First-principles data

At the r²SCAN level, B19 Ti2NiCu (Pmm2, No. 25) shows a transport spin polarisation P_t (negative for minority spin) of 44 %, a minimum directional plasma frequency of 2.57 eV, a ħω_p (largest principal component) of 4.27 eV, a mean ρλ of 14.0 10⁻¹⁶ Ω m², a ρλ along the best axis of 8.8 10⁻¹⁶ Ω m² and a resistivity–mean free path product along the least favorable axis of 21.4 10⁻¹⁶ Ω m².
According to r²SCAN+rVV10, TaNbSe4S2 (Pm, No. 6) has a transport spin polarisation P_t (negative for minority spin) of 0.0 %, a r.m.s. velocity on the Fermi surface of 7.84 10⁵ m/s, a minimum directional plasma frequency of 1.58 eV, a bulk resistivity times mean free path, ρ_0λ of 19.6 10⁻¹⁶ Ω m², a ρλ along the best axis of 10.7 10⁻¹⁶ Ω m² and a resistivity–mean free path product along the least favorable axis of 91.2 10⁻¹⁶ Ω m².
At the r²SCAN+rVV10 level, Y2Zn6Ge3 (P-62m, No. 189) shows a transport spin polarisation P_t (negative for minority spin) of 0.0 %, a r.m.s. velocity on the Fermi surface of 4.69 10⁵ m/s, a minimum directional plasma frequency of 2.05 eV, a bulk resistivity times mean free path, ρ_0λ of 48.4 10⁻¹⁶ Ω m², a ρλ along the best axis of 37.4 10⁻¹⁶ Ω m² and a resistivity–mean free path product along the least favorable axis of 56.7 10⁻¹⁶ Ω m².
According to r²SCAN, Ti28Al16N17 (P3m1, No. 156) has a transport spin polarisation P_t (negative for minority spin) of 0.0 %, a minimum directional plasma frequency of 0.08 eV, a ħω_p (largest principal component) of 3.75 eV, a bulk resistivity times mean free path, ρ_0λ of 20.8 10⁻¹⁶ Ω m², a ρλ along the best axis of 13.9 10⁻¹⁶ Ω m² and a r.m.s. velocity on the Fermi surface of 3.35 10⁵ m/s.
At the r²SCAN level, Lu3Y2Ge3 (Cmcm, No. 63) shows a transport spin polarisation P_t (negative for minority spin) of 0.0 %, a minimum directional plasma frequency of 1.70 eV, a ħω_p (largest principal component) of 2.09 eV, a bulk resistivity times mean free path, ρ_0λ of 39.7 10⁻¹⁶ Ω m², a ρλ along the best axis of 30.5 10⁻¹⁶ Ω m² and a resistivity–mean free path product along the least favorable axis of 51.6 10⁻¹⁶ Ω m².
At the r²SCAN+rVV10 level, Cs2Pt2Bi2I (I4/mmm, No. 139) shows a transport spin polarisation P_t (negative for minority spin) of 0.0 %, a r.m.s. velocity on the Fermi surface of 7.64 10⁵ m/s, a minimum directional plasma frequency of 0.57 eV, a bulk resistivity times mean free path, ρ_0λ of 28.8 10⁻¹⁶ Ω m², a ρλ along the best axis of 19.4 10⁻¹⁶ Ω m² and a ħω_p (largest principal component) of 4.44 eV.
According to r²SCAN, Ni3Bi5S2 (P-3m1) has a transport spin polarisation P_t (negative for minority spin) of 0.0 %, a minimum directional plasma frequency of 2.24 eV, a ħω_p (largest principal component) of 4.44 eV, a bulk resistivity times mean free path, ρ_0λ of 18.3 10⁻¹⁶ Ω m², a ρλ along the best axis of 14.4 10⁻¹⁶ Ω m² and a resistivity–mean free path product along the least favorable axis of 39.4 10⁻¹⁶ Ω m².
At the r²SCAN level, Ta6NbAl (I212121, No. 24) shows a transport spin polarisation P_t (negative for minority spin) of 0.0 %, a minimum directional plasma frequency of 2.42 eV, a ħω_p (largest principal component) of 2.59 eV, a bulk resistivity times mean free path, ρ_0λ of 18.0 10⁻¹⁶ Ω m², a ρλ along the best axis of 17.0 10⁻¹⁶ Ω m² and a resistivity–mean free path product along the least favorable axis of 19.1 10⁻¹⁶ Ω m².
At the r²SCAN+rVV10 level, Sr2ZnGeN (P21/m, No. 11) shows a transport spin polarisation P_t (negative for minority spin) of -4 %, a r.m.s. velocity on the Fermi surface of 3.60 10⁵ m/s, a minimum directional plasma frequency of 0.81 eV, a bulk resistivity times mean free path, ρ_0λ of 39.2 10⁻¹⁶ Ω m², a ρλ along the best axis of 16.2 10⁻¹⁶ Ω m² and a resistivity–mean free path product along the least favorable axis of 148.7 10⁻¹⁶ Ω m².
According to r²SCAN, CsW3O9 (P6/mmm, No. 191) has a transport spin polarisation P_t (negative for minority spin) of 0.0 %, a minimum directional plasma frequency of 2.82 eV, a ħω_p (largest principal component) of 4.70 eV, a bulk resistivity times mean free path, ρ_0λ of 31.7 10⁻¹⁶ Ω m², a ρλ along the best axis of 18.5 10⁻¹⁶ Ω m² and a resistivity–mean free path product along the least favorable axis of 49.4 10⁻¹⁶ Ω m².
At the r²SCAN+rVV10 level, K5Pd2As2 (Cmcm, No. 63) shows a transport spin polarisation P_t (negative for minority spin) of 0.0 %, a r.m.s. velocity on the Fermi surface of 2.66 10⁵ m/s, a minimum directional plasma frequency of 0.34 eV, a bulk resistivity times mean free path, ρ_0λ of 69.9 10⁻¹⁶ Ω m², a ρλ along the best axis of 27.9 10⁻¹⁶ Ω m² and a resistivity–mean free path product along the least favorable axis of 778.0 10⁻¹⁶ Ω m².
According to r²SCAN, Rh2FeGe (I4/mmm, No. 139) has a transport spin polarisation P_t (negative for minority spin) of 63 %, a minimum directional plasma frequency of 4.33 eV, a ħω_p (largest principal component) of 6.65 eV, a bulk resistivity times mean free path, ρ_0λ of 14.8 10⁻¹⁶ Ω m², a ρλ along the best axis of 9.2 10⁻¹⁶ Ω m² and a resistivity–mean free path product along the least favorable axis of 21.4 10⁻¹⁶ Ω m².
At the r²SCAN level, Pa3Ru3Ga8 (Immm, No. 71) shows a transport spin polarisation P_t (negative for minority spin) of -12 %, a minimum directional plasma frequency of 1.48 eV, a ħω_p (largest principal component) of 2.59 eV, a bulk resistivity times mean free path, ρ_0λ of 30.2 10⁻¹⁶ Ω m², a ρλ along the best axis of 23.5 10⁻¹⁶ Ω m² and a resistivity–mean free path product along the least favorable axis of 56.1 10⁻¹⁶ Ω m².
At the r²SCAN+rVV10 level, Y3Ru2Ge3 (Cmcm, No. 63) shows a transport spin polarisation P_t (negative for minority spin) of 0.0 %, a r.m.s. velocity on the Fermi surface of 3.02 10⁵ m/s, a minimum directional plasma frequency of 1.76 eV, a bulk resistivity times mean free path, ρ_0λ of 33.6 10⁻¹⁶ Ω m², a ρλ along the best axis of 22.0 10⁻¹⁶ Ω m² and a resistivity–mean free path product along the least favorable axis of 48.1 10⁻¹⁶ Ω m².
At the r²SCAN+rVV10 level, Y9C4OI8 (Pmmn) shows a transport spin polarisation P_t (negative for minority spin) of 0.0 %, a r.m.s. velocity on the Fermi surface of 2.53 10⁵ m/s, a minimum directional plasma frequency of 0.20 eV, a bulk resistivity times mean free path, ρ_0λ of 92.8 10⁻¹⁶ Ω m², a ρλ along the best axis of 41.6 10⁻¹⁶ Ω m² and a maximum Drude plasma frequency of 1.95 eV.